We ran HSE06-D3(BJ)//r2SCAN+rVV10 with a ωB97M-V cluster correction on the reaction Si-H* + MoCl5 → Si-MoCl4* + HCl (ligand exchange on a hydrogen-ended surface) on H-terminated Si(100)-(2×1) with one H per dimer atom (1.18 nm² cell) (remark: not checked against measurements) and found that its reactant adsorption energy (negative if bound) is -0.86 eV, its reaction energy with both reactants and products at infinite separation is -0.72 eV, its product-complex energy relative to the separated reactants (products adsorbed, not yet desorbed) is -0.98 eV and its energy of desorption of the gaseous product is 0.26 eV.
We ran ωB97M-V//r2SCAN+rVV10 on the reaction O-H* + Hf(OEt)4 → O-Hf(OEt)3* + EtOH (first ligand exchange) on α-cristobalite SiO2(101) surface with a single-silanol density of 4.9 nm⁻² (1.63 nm² cell) (remark: not checked against measurements) and found that its reactant adsorption energy (negative if bound) is -1.67 eV, its reaction energy with both reactants and products at infinite separation is -1.28 eV, its best-site reaction energy including product desorption, from separated reactants to separated products (best of the sites found) is -1.36 eV, its product-complex energy relative to the separated reactants (products adsorbed, not yet desorbed) is -2.30 eV and its energy of desorption of the gaseous product is 1.02 eV.